First-principles data

crystal & case & theory & remark & result \\
\hline
aqueous NbO(OH)₂-ONbO(OH)₂ + HCl reaction (Nb–O cleavage, Nb₂O₅ cluster model) & with 3 extra waters treated explicitly, 1 mol L⁻¹ preassembled etchant, metal first coordinates the incoming group & LC-ωPBE-D3(BJ)/SMD//B3LYP-D4 & this method missed its lab check; the metal has fewer neighbors than in many solids, so may react far more easily than its film; the metal may hold too few waters; ωB97M-V's barriers on metals are below measured ones; forms with a further bridge, which can be much lower, were left out & largest free energy barrier at 25 °C measured from the reactants or any preceding minimum 33.9 kJ/mol; base-10 logarithm of the per-bond Eyring rate in s⁻¹ at 25 °C and a pre-associated etchant concentration of 1 mol L⁻¹ 6.8 \\
rupture of the Si–N linkage of SiF$_3$–NHSi(NH$_2$)$_3$ (a molecular model of silicon nitride) by HF and H$_3$O⁺ acting together in water & extra explicit H2O: 3, etchant: 1 mol/L, preassociated, mechanism: associative & r²SCAN-D4/SMD//B3LYP-D4 & this method missed its lab check; ωB97M-V's Si-N barriers are far below those from measured etch rates & largest free energy barrier at 25 °C measured from the reactants or any preceding minimum 32.3 kJ/mol; base-10 logarithm of the per-bond Eyring rate in s⁻¹ at 25 °C and a pre-associated etchant concentration of 1 mol L⁻¹ 7.1 \\
the aqueous oxidation of the Si-Si bond of SiF2-Si on an edge of a ten-atom cage cut from silicon and capped with H, as on a (100) face (a cluster model of silicon) by ClO⁻ & 3 further explicit waters, etchant at 1 mol/L, one-step oxidation & LC-ωPBE-D3(BJ)/SMD//B3LYP-D4 & this method missed its lab check; rough, as its top isn't a saddle; only the oxidant's O transfer was searched, and its Cl transfer may be much faster & largest free energy barrier at 25 °C measured from the reactants or any preceding minimum 42.8 kJ/mol; base-10 logarithm of the per-bond Eyring rate in s⁻¹ at 25 °C and an etchant concentration of 1 mol L⁻¹ 5.3 \\
the aqueous cleavage of the Si-Si bond of SiHF2-SiH3 (a cluster model of silicon) by water (helped by H3PO4) & 3 further explicit waters, etchant at 1 mol/L, associative path & ωB97M-V/C-PCM//B3LYP-D4 & this method missed its lab check & largest free energy barrier at 25 °C measured from the reactants or any preceding minimum 110.9 kJ/mol; base-10 logarithm of the per-bond Eyring rate in s⁻¹ at 25 °C and an etchant concentration of 1 mol L⁻¹ -6.6 \\